First-principles data

Within transition-state theory on r²SCAN+rVV10, the reaction O-H* + HfI4 → O-HfI3* + HI at a full inhibitor layer of acetylacetone (enol) (bound by Hacac + OH* → C5H7O2* + H2O; 3.3 per nm²) on amorphous HfO2 with 6.7 OH/nm² (1.19 nm² supercell, gas pressure 10 Pa) (remark: not checked against measurements; a surface atom is drawn up, over an unknown barrier; an unconfirmed saddle; one patch of a glass that a learned potential made; with estimated vibrations) is found to have a log10 of the net turnover frequency in s⁻¹ at 150 °C, neglecting competing reactions of -9.0, a log10 of the net turnover frequency in s⁻¹ at 250 °C, neglecting competing reactions of -7.6 and a log10 of the net turnover frequency in s⁻¹ at 350 °C, neglecting competing reactions of -6.6. HF-mediated Ge–O bond cleavage of Ge(OH)3-OH in water (associative attack at 1 molar etchant, with 3 more water molecules included explicitly) was studied in ωB97M-V/SMD//B3LYP-D4 (remark: this method missed its lab check; in ωB97M-V/SMD it lies below a neighboring minimum, so is no barrier from that side), where its Gibbs free energy of the second transition state (H transfer) relative to the separated reactants at 25 °C equals 12.5 kJ mol⁻¹. A Ga atom (bonded to 4 O; 3.99 Å from the defect) at an O vacancy (charge +2; the missing O was bonded to 3 In and 1 Ga; nearest metals In at 2.4 Å, In at 2.6 Å, Ga at 2.7 Å, In at 3.0 Å and Zn at 3.6 Å) in amorphous InGaZnO4 with a low mass density of 4.75 g cm⁻³ was studied in r²SCAN (remark: not checked against measurements; a learned potential made the glass; the structure isn't a minimum in HSE06; includes a lasting rearrangement of the glass; without the cell's charged background, about 0.2 eV higher per unit of positive charge; with the core hole its sign may differ), where its initial-state chemical shift of the Ga 1s binding energy from its mean in the defect-free film equals 0.05 eV and its defect-induced initial-state shift in the Ga 1s binding energy of the same atom equals -0.03 eV. Within transition-state theory on rev-vdW-DF2//r²SCAN+rVV10, the etch step (*Si)2(*SiCl)Si• + COF2(g) → (*Si)2(*SiCl)SiF + COF(g) (the dangling bond taking F from COF2) on silicon (100) surface in the 2×1 reconstruction with one chlorine atom at each end of every dimer (periodic slab with a lateral area of 1.18 nm²) (remark: r2SCAN+rVV10 missed its lab check on barriers; semilocal DFT tends to lower or remove radicals' barriers) is found to have a log10(r/s⁻¹) for barrier crossing per vacant site from the gas at 1 Torr and 25 °C of -9.0, a log10(r/s⁻¹) for barrier crossing per vacant site from the gas at 1 Torr and 250 °C of -3.8 and a log10(r/s⁻¹) for barrier crossing per vacant site from the gas at 1 Torr and 600 °C of -0.7. the product-side complex in the gas-phase protolytic ligand exchange CuCl + HI → CuI + HCl (singlet state) was studied in PBE0-D3(BJ)//ωB97X-D3(BJ) (remark: not checked against measurements), where its H(298 K) − ΣH(free reactants, 298 K) equals -116.5 kJ mol⁻¹. A surface Mo atom (bonded to H and 10 Mo, and to C of the adsorbate; level with the adsorbate-free surface's top heavy atom) beside intact adsorbed C2H4 on bare Mo(110) surface (0.89 nm⁻² coverage) was studied in r²SCAN ΔSCF on r²SCAN+rVV10 geometries (remark: at best metastable, as a reacted form is lower), where its Mo 3d5/2 core-level binding energy (CLBE, Fermi-level reference, aligned to one measured peak) equals 227.72 eV, its EB(Mo 3d5/2) − EB(substrate Mo 3d5/2) equals -0.18 eV, its Mo 3d5/2 CLS in the initial-state approximation, relative to the substrate peak equals -0.05 eV and its Mo 3d5/2 final-state shift vs. the substrate line equals -0.13 eV. The etch step (*Ge)2(*GeCl)GeCl + HCl(g) → (*Ge)2GeCl2 + *GeHCl (HCl breaking the Ge-Ge dimer bond) on germanium (100)-(2×1) with a single chlorine on each dimer atom (lateral cell area of 1.28 nm²) was studied in HSE06-D3(BJ)//r²SCAN+rVV10 (remark: r2SCAN+rVV10 missed its lab check on barriers), where its activation energy from the adsorbed state equals 1.61 eV, its relative energy of the transition state, with the separated reactants as zero equals 1.44 eV, its energy barrier for the back reaction equals 1.32 eV and its overall barrier (largest rise from any state to a later one) equals 1.61 eV. Within RPBE on rescaled r²SCAN geometries, the N–vacancy complex in tungsten (W) [Im-3m, cubic] (nearest neighbors of N: 5 W) (remark: not checked against measurements) is found to have an Eb of interstitial N to the vacancy (no ZPE, Eb > 0 for attraction) of 2.45 eV and a N–vacancy binding energy (relative to interstitial N, positive for attraction, with r2SCAN ZPE correction) of 2.46 eV. the gas-phase protolysis MoO2Cl2 + CH3OH → MoO2(CH3O)Cl + HCl was studied in PBE0-D3(BJ)//ωB97X-D3(BJ) (remark: the same calculation in ωB97M-V missed its lab check on activation energies), where its singlet TS enthalpy relative to isolated reactants (T = 298 K) equals 23.4 kJ mol⁻¹. gas-phase NH3 activation by Ru(CH2CHCHCH2)(CO)2 through oxidative addition to yield RuH(CH2CHCHCH2)(NH2)(CO)2 was studied in ωB97X-D3(BJ) (remark: a species has a lower, rearranged form), where its S(products) − S(reactants) at 298 K and 1 bar equals -151.3 J/(mol K) and its ΣZPE(products) − ΣZPE(reactants) equals 2.9 kJ mol⁻¹. Within optB88-vdW//r²SCAN+rVV10, the reaction O-H* + MoOF4 → O-MoF4(OH)* on amorphous Ta2O5 with 4.7 OH/nm² (lateral cell area: 1.27 nm²) (remark: r2SCAN+rVV10 missed its lab check on barriers; a lower path may exist; a proton moves first, over the path's highest saddle; includes a surface proton's move; one patch of a glass that a learned potential made; other bonds change too; the slab has a lower form) is found to have an activation barrier from the adsorbed state of 0.35 eV. As on Ta's site in ferroelectric LiTaO3 [R3c] was studied in G0W0@r²SCAN + r²SCAN relaxation energies (remark: the host's gap is unsure; the carriers probably lie mostly on the host's atoms; not converged with the cell's size; not checked against measurements), where its trap level Et − Ev (0/-2) equals 3.97 eV. Within r²SCAN+rVV10, AlN (wurtzite), Si content 6.25% of cation sites, compensating cation vacancies 2.08% of cation sites ((0001)-oriented film at -2% biaxial strain, single Al44Si3N48 special quasirandom structure, monodomain) (remark: this method missed its lab check) is found to have a piezoelectric strain coefficient d33,f of a clamped thin film, normal to the film plane of 2.74 pm/V. Within HSE06, the N vacancy next to Al on the Si site in sinoite (disilicon dinitride oxide) (charge -1, spin 1/2, about C1 symmetry, nucleus: O with 2 Si at 1.62 to 1.65 Å, 1.65 Å from the atom with the most spin) is found to have a ¹⁷O HFC principal value Aii (lowest in magnitude) of -20.1 MHz, a ¹⁷O HFC principal value Aii (second largest in magnitude) of -20.8 MHz, a ¹⁷O HFC principal value Aii (greatest in magnitude) of -38.2 MHz and a core contribution to the ¹⁷O Fermi contact term of 4.15 MHz. Within scalar-relativistic PBE0, the Si–Nb pair (neutral atoms, isolated) (lowest potential curve found, separated-atom asymptote set to zero) (remark: not checked against measurements) is found to have an interatomic potential at 1.1 Å of 68.27 eV, an interatomic potential at 1.2 Å of 43.03 eV, an interatomic potential at 1.3 Å of 26.98 eV, an interatomic potential at 1.4 Å of 16.68 eV, an interatomic potential at 1.5 Å of 9.988 eV and an interatomic potential at 1.6 Å of 5.332 eV. Within r²SCAN ΔSCF on r²SCAN+rVV10 geometries, an N atom (in C5H9N2, which has no bond to the surface; bonded to 3 C; one of 2 alike) of reacted 1,3-dimethylimidazol-2-ylidene (turned into C5H9N2 (with H from the slab, with no bond to the surface)) on Ru(0001) with 1 ML of H in fcc sites (0.99 nm⁻² coverage) (remark: not checked against measurements; other products may be lower) is found to have an initial-state part of the N 1s shift (relative to N bonded to 3 C in gaseous IMe, after adding the adsorbate-free surface's work function) of 3.84 eV.